Computed values

orthorhombic Ge1 Nb1 O4 (Cmmm); r²SCAN; a: 6.546 Å; lattice constant b: 6.655 Å; unit-cell edge length c: 2.907 Å; D_calc: 6.019 g/cm^3; average nearest-neighbour interatomic distance: 1.913 Å